DFT results

Compound	Space group	Case	Theory	Remark	Result
F⁻ attack on Si(OH)3-OH with Si–O bond breaking in aqueous medium	-	1 further explicit water, etchant at 1 mol/L, associative path	ωB97M-V/SMD//B3LYP-D4	this method missed its lab check; with so few waters the separated reactants lie too high, so the etchant seems too reactive	Gibbs free energy of association of the separated reactants into the reactant complex at 25 °C -14.0 kJ mol⁻¹; Gibbs energy of activation Δ‡G for TS1 measured from the isolated reactants (formation of the Si-F bond, 25 °C) 0.8 kJ mol⁻¹; relative Gibbs energy of the intermediate adduct (25 °C, separated reactants taken as zero) -12.3 kJ mol⁻¹; free energy of the second transition state (Si–O bond breaking and hydrogen transfer) with respect to the isolated reactants at 25 °C 43.2 kJ mol⁻¹; G_rel of the product complex (25 °C, reference: infinitely separated reactants) -3.4 kJ mol⁻¹
interstitial carbon close to the interface of nitridated SiO2 on the polar faces of 4H-SiC	-	2.2 Å into the amorphous SiO2 from interface 2, the C face, (000-1), of 4H-SiC against nitrided SiO2, bonded to 1 O + 1 Si at charge +2, bonded to 1 O + 2 Si at charge -2	r2SCAN	one site in one model; a metastable level in HSE06; includes a wider rearrangement of the stack; the same calculation in HSE06 missed its lab check	(+1/0) charge transition level above the VBM of 4H-SiC 0.14 eV
AlH(CH3)2Cl + NiCl → AlH(CH3)Cl + Ni(CH3)Cl reaction with all species adsorbed on Al-terminated NiAl(100)	-	-	optB88-vdW//rev-vdW-DF2	this method puts whole depositions too far uphill; a bond is so stretched that an adsorbate may be little more than its pieces	surface reaction energy ΔE, each adsorbate in its own cell -0.39 eV
hydroxylated (101) face of α-cristobalite SiO2 with 4.9 OH nm⁻² present as single silanols	-	band of the bend of OH bonded to Si (mixed with the Si-O stretch of OH bonded to Si; motion of the slab's own bonds; the higher in wavenumber of 2 such; 2 modes per cell) at the reacting site before the step O-SiMe3* + HfCl4 → O-HfCl3* + SiMe3Cl (earlier: SiMe3(NMe2) binds at O-H and loses NMe2 as HNMe2), 1.6 nm² supercell	PBEsol	such values missed their lab check in r2SCAN+rVV10	intensity-weighted ⟨ν̃_harm⟩ 978 cm-1
V_O defect in the vicinity of the interface between Al2O3 and the As-terminated (001) surface of In0.5Ga0.5As	-	1.8 Å into the amorphous Al2O3 from interface 1, the upper As-terminated (001) face of In0.5Ga0.5As against Al2O3, total charge +2, reaction: H in the O vacancy + H on a nearby anion → the vacancy + H2	HISS + transition-state theory with a kT/h prefactor	one path at one site in one model; the H2 is bound to the site; the reactants have a lower arrangement; not checked against measurements	log10 k_f (k_f in s⁻¹, ZPE-corrected) at 125 °C 7.2; log10 k_f (k_f in s⁻¹, ZPE-corrected) at 400 °C 9.8
Zr–O bond cleavage in Zr(OH)3-OZr(OH)3 (a cluster model of ZrO2) by H2O2 in aqueous solution with the reagent's O–O bond left intact	-	3 additional explicit water molecules, 1 M etchant, pathway in which the metal first binds the incoming group	PBE0-D3(BJ)/SMD//B3LYP-D4	this method missed its lab check; includes the metal's uptake of water; the metal may hold too few waters; forms with a further bridge, which can be much lower, were left out	Gibbs free energy of association of the separated reactants into the reactant complex at 25 °C -45.3 kJ mol⁻¹; Gibbs energy of activation Δ‡G for TS1 measured from the isolated reactants (formation of the Zr-O bond, 25 °C) -30.5 kJ mol⁻¹; G(first intermediate) − G(separated reactants) at 25 °C (intermediate with the bond intact and a new non-water group on the metal) -47.7 kJ mol⁻¹; ΔG(separated reactants → TS2) at 25 °C (H transfer) -48.7 kJ mol⁻¹; second-intermediate free energy referenced to the free reactants (bond not yet broken, entering group other than water bonded to the metal, 25 °C) -74.4 kJ mol⁻¹; Gibbs energy of the third transition state relative to the separated reactants (Zr-O forms, Zr-O breaks and H transfer, 25 °C) -26.8 kJ/mol
cubic ZnTe	F-43m	vacancy–hydrogen complex (Va_Te–H_i), charge +1, C2v symmetry, local vibrational mode: the 4th highest of 4 found about its light atoms, mostly of atoms other than the defect's H, in a phonon gap	r2SCAN	-	higher of the kinetic energy distribution (KED) fractions for the 2 zinc atoms 1.79 Å from the defect's hydrogen 0.18; lower of the kinetic energy distribution (KED) fractions for the 2 zinc atoms 1.79 Å from the defect's hydrogen 0.17
Ge–O bond cleavage in GeH(SiH3)2-OH (a cluster model of SiGe) by H2O2 in aqueous solution with the reagent's O–O bond left intact	-	3 additional explicit water molecules, 1 M etchant, direct pathway without adduct formation	ωB97M-V/SMD//B3LYP-D4	this method missed its lab check	Gibbs free energy of association of the separated reactants into the reactant complex at 25 °C 24.8 kJ mol⁻¹; Gibbs energy at 25 °C of the activated complex (forming Ge···O, breaking Ge···O, transfer of 4 H) minus that of the isolated reactants 87.7 kJ mol⁻¹; G_rel of the product complex (25 °C, reference: infinitely separated reactants) 19.4 kJ mol⁻¹
Rh/Pd(111) (single adatom, B step, triangular microfacet)	-	-	transition-state theory on PBEsol	the same calculation in r2SCAN+rVV10 missed its lab check on barriers; the adatom is metastable, as it's lower once it enters or rearranges the surface	terrace hopping rate per path at 25 °C 5.8e+10 s⁻¹
β-Ga2O3	C2/m	iron–indium complex (Fe_Ga–In_Ga), charge +1, spin 2, on the Ga site with 6 O at a mean 2.00 Å and the Ga site with 6 O at a mean 2.00 Å, about C1 symmetry, nucleus: Fe with 6 O at 1.82 to 2.10 Å, part of the defect and with the most spin	HSE06	transition-metal guests' couplings missed their lab check; the ground state is unsure; the orbital term is left out, and may be large	isotropic ⁵⁷Fe hyperfine coupling constant A_iso -17.0 MHz; anisotropic ⁵⁷Fe hyperfine coupling constant b (A∥ = a + 2b) 3.13 MHz
Si0.5Ge0.5(100)-p(2×2) (clean, asymmetric-dimer model)	-	Cl atom (bonded to Zr; one of 2 alike) of intact adsorbed ZrCl4, adsorbate coverage of 0.82 per nm²	r²SCAN ΔSCF on r²SCAN+rVV10 geometries	its lab check passed, but had no case like this; one random arrangement of the alloy	Cl 2p3/2 core ionization energy (relative to the vacuum level of the surface with no adsorbate, calibrated using one experimental peak) 203.44 eV
amorphous Ga-Zn oxide (Ga:Zn = 1:5)	-	Zn atom (bonded to 4 O; 3.20 Å from the defect) at an O vacancy with one H 2.6 Å away (charge -1; as H on metal; the missing O was bonded to 1 Ga and 2 Zn; the metals nearest to the vacant site are Zn at 1.4 Å, Zn at 1.5 Å, Zn at 1.8 Å, Ga at 2.5 Å and Zn at 2.9 Å)	LAK on r²SCAN geometries	such values missed their lab check; a learned potential made the glass; it may ionize in a larger cell; metals trap two of the electrons, and in HSE06 such forms are almost never as stable as charge +1	⁶⁷Zn NQCC (C_Q) 9.9 MHz
an extra Rh atom in amorphous ZrO2	-	charge +2, mean over cells' lowest sites	r2SCAN	this method missed its lab check; a learned potential made the glass	shortest Rh–X distance (X = any atom) 2.02 Å
single P atom + free-standing monolayer h-BN with a 6-atom, one-ring pore and 6 rim atoms each terminated by one H	-	-	RPBE-D3(0) on r²SCAN+rVV10 geometries	barely checked against measurements; a lower state that displaces an atom of the sheet isn't counted	binding energy E_b at the lowest-energy site (with respect to the isolated atom, positive for binding) 0.45 eV; deepest-site energy referenced to an adatom on the defect-free sheet -0.31 eV
hexagonal La2O3	-	scandium substitutional on lanthanum (Sc_La), charge +1, spin 1/2, about Cs symmetry, nucleus: La with 7 O at 2.34 to 2.80 Å, 2.8 Å from the atom with the most spin, mean of 2 alike	DD-PBE0 on HSE06 geometries	-	atomic spin population (Voronoi partitioning) -0.005 electrons
H/Si(001)-(2×1) (fully covered apart from the reacting sites)	-	band of the bend of GeH bonded to Ge and two Si (2 modes per cell) at the reacting site after the step Ge2H6(g) → Ge2H5* + H* (at the two atoms of one dimer (bare Ge and bare Ge)), 2.4 nm² supercell	r²SCAN+rVV10	the product may have lower forms	intensity-weighted ⟨ν̃_harm⟩ 566 cm-1; harmonic wavenumber ν̃ of the deuterated analogue (D instead of H) 404 cm-1
SiHCl2–H bond-breaking step SiH2Cl2* → SiHCl2* + H* on Si-terminated CoSi2(111) with 3.4 acac nm⁻² preadsorbed	-	1.49 nm² cell, acac: acetylacetonate	r²SCAN+rVV10//rev-vdW-DF2	the same calculation in rev-vdW-DF2 missed its lab check on clean surfaces' barriers; the surface itself rearranges; the layer rearranges into a lower form than its reference; an adsorbed state may be short-lived; the layer has a lower arrangement that the search missed; counts from the reactant's rearranged layer; the top may be too high, as its layer is in a higher form than the reactant's	activation energy (E_a) relative to the adsorbed reactant state 2.08 eV
abstraction reaction Ga(CH3)3 + CF3 → Ga(CH2)(CH3)2 + CHF3 in the gas phase	-	-	transition-state theory with Eckart tunneling on r²SCAN-D4//ωB97X-D3(BJ)	-	log10 k at 100 °C (high-pressure limit, k in cm³ molecule⁻¹ s⁻¹) -15.2; log10 k at 200 °C (high-pressure limit, k in cm³ molecule⁻¹ s⁻¹) -14.9; log10 k at 300 °C (high-pressure limit, k in cm³ molecule⁻¹ s⁻¹) -14.7; log10 k at 400 °C (high-pressure limit, k in cm³ molecule⁻¹ s⁻¹) -14.5
alpha-Ge	-	vacancy–oxygen complex (Va_Ge–O_i), N↑ − N↓ equivalent to 0 μB at q = 0 and 1 μB at q = -1	HISS	such values missed their lab check	classical (Franck-Condon) emission energy for radiative electron capture at charge 0 0.50 eV; vertical excitation energy from the defect level to the CBM, initial charge state -1 0.75 eV; vertical PL energy, valence band hole captured by the defect at q = -1 0.31 eV; vertical absorption energy for exciting a valence band electron to the defect at charge 0 0.56 eV
aqueous etching of the Ge-O bond in a Ge(GeH3)2(OH)-OGeH3 cluster modelling native germanium oxide by anionic HF2⁻	-	3 additional explicit water molecules, 1 M etchant, associative mechanism	ωB97M-V/SMD//B3LYP-D4	this method missed its lab check; the change with temperature is unreliable	ΔG‡(80 °C, largest rise from reactants or any earlier minimum) 52.1 kJ mol⁻¹; log10 of the reaction rate per bond in 1/s from the Eyring equation at 80 °C with 1 M etchant 5.2
Ga on Mo's site in free-standing monolayer 2H-MoSe2	-	-	rev-vdW-DF2	such values missed their lab check	(-1/-2) double acceptor level above the valence band 1.58 eV; (-1/-2) double acceptor level below the conduction band -0.09 eV; absolute (-1/-2) transition level (vacuum level = 0) -3.95 eV
adlayer of CH3O on Al/Cu-terminated η2-CuAl(001) (axes b < c < a)	-	1.23 nm² surface supercell	r²SCAN+rVV10//rev-vdW-DF2	not checked against measurements; the surface itself rearranges; at best metastable in rev-vdW-DF2; may be far too high, as forms that rebuild the surface were set aside	average formation energy per adsorbate at a coverage of 8.1 nm⁻², relative to gas-phase CH4, H2O and H2 -0.14 eV
β-Si3N4(0001) with surface densities of 6.0 nm⁻² for NH2 and 6.0 nm⁻² for NH	-	band of the symmetric N-H stretch of NH2 bonded to Hf (3 modes per cell) at the reacting site after the step N-HfCl(NH2)2* + NH3 → N-Hf(NH2)3* + HCl (earlier: HfCl4 binds at N-H and loses Cl as HCl, then NH3 replaces the grafted group's Cl with NH2, releasing HCl (twice)), 1.5 nm² supercell	r²SCAN+rVV10	such values missed their lab check in r2SCAN+rVV10; the product may have lower forms	intensity-weighted ⟨ν̃_harm⟩ 3475 cm-1; anharmonic frequency (Morse estimate) 3316 cm-1; harmonic wavenumber ν̃ of the deuterated analogue (D instead of H) 2513 cm-1
the reaction Rh(C2H4)2(Cp)* → Rh(cyclo[CCHCHCHCH])(C2H4)2* + H* on Rh(211) precovered with 1.7 (Cp) per nm²	-	1.78 nm² cell	harmonic transition-state theory on r²SCAN+rVV10//rev-vdW-DF2	the same calculation in rev-vdW-DF2 missed its lab check on clean surfaces' barriers; the layer rearranges into a higher form than its reference, and a lower one may exist; an adsorbate's ring lies on the surface, and has nearly left its metal; an adsorbed state may be short-lived; the search may have missed a lower arrangement of the layer; the slab's lower magnetic state isn't used; may be too fast, as any rise to the separated fragments isn't counted	log10(k_f/s⁻¹) at 200 °C 6.8; log10(k_f/s⁻¹) at 300 °C 8.0; log10(k_f/s⁻¹) at 400 °C 8.9
HfC	Fm-3m	Rh on C's site	RPBE on r²SCAN geometries	not checked against measurements	solution energy of Rh relative to bulk Rh and diamond 4.67 eV
Nb diffusion along the Σ3 (112)[1-10] symmetric tilt grain boundary in bcc Mo	-	-	RPBE	the same calculation in r2SCAN missed its lab check	energy penalty for substitutional occupancy by Nb relative to its most stable state there 0.00 eV; relative energy of the substitutional Nb–vacancy pair on Mo sites, referenced to the most stable Nb state there 2.34 eV
amorphous InGaZnO4 with 6.9 OH per nm²	-	loss peak (mostly the O-H stretch of hydrogen-bonded OH bonded to Hf and In) in the infrared difference spectrum (after less before, reacting groups only, field normal to the surface, 20 cm-1 line width) of the step O-HfCl3* + H2O → O-HfCl2(OH)* + HCl (earlier: HfCl4 binds at O-H and loses Cl as HCl), 1.2 nm² cell	r²SCAN+rVV10	not checked against measurements; one small patch, and a learned potential made the glass; other bonds also changed, which the equation doesn't show; the product may have lower forms	magnitude of the negative IR difference peak per cell, as the intensity of one line of equal height 410 km/mol
cubic TiN	Fm-3m	open step along [11-2] on the Ti-terminated (111) surface, single-layer step from (7 11 9) vicinal with 13.4 Å wide terraces, unreconstructed, termination with the second-lowest edge energy (PBEsol, μ at midpoint of elemental limits), least-coordinated atom Ti, CN 2, stoichiometric, Ti with CN = 4 (r ≤ 2.53 Å)	PBEsol	-	displacement u_⊥ from the bulk lattice site (normal to the vicinal plane, positive outwards) -0.12 Å; average change from bulk in the lengths of bonds to neighboring atoms -2.6 %; ε_d − E_F (occupied states only) -2.91 eV
ferroelectric LiTaO3	R3c	Re on Ta's site	r2SCAN	the spin is unsure	no. of unpaired electrons for defect charge +2 0.0; no. of unpaired electrons for defect charge +1 1; no. of unpaired electrons for defect charge 0 2; no. of unpaired electrons for defect charge -1 3; no. of unpaired electrons for defect charge -2 2; no. of unpaired electrons for defect charge -4 0.0
HfZrO4	Pc	La on Zr's site next to W on Hf's site, polar orthorhombic phase, Hf and Zr in alternate (001) planes, charge -3, spin 1, about C1 symmetry, nucleus: W with 6 O at 2.07 to 2.29 Å and 1 Zr at 2.85 Å, part of the defect and with the most spin	HSE06	-	atomic spin population (Voronoi partitioning) 1.541 electrons; integrated s spin density inside the atomic PAW sphere 0.085 electrons; atomic p spin population ρ_p (PAW sphere) 0.004 electrons; d-projected spin magnetization within the atom's PAW sphere 1.411 electrons; f-electron spin density integrated over the atomic PAW sphere 0.001 electrons
zinc-blende CdTe	F-43m	fluorine in an interstitial position (F_i), μ_i = μ_i(pure element) for every species	rev-vdW-DF2 with HSE06 band edges	a lower state may be missing; not checked against measurements	formation energy ΔE_f with the Fermi level at the center of the bandgap -2.37 eV; ground-state defect charge for E_F − E_V = E_g/2 -1 e
bulk InSb (F-43m) in which 1.56% of the indium sites are occupied by magnesium (impurity density 2.3×10²⁰ cm⁻³)	-	neutral dopant repeated periodically, cell clamped at the dopant-free r2SCAN+rVV10 lattice, SO coupling ignored	LAK on r²SCAN geometries	not checked against measurements	number of free holes contributed by each dopant atom 1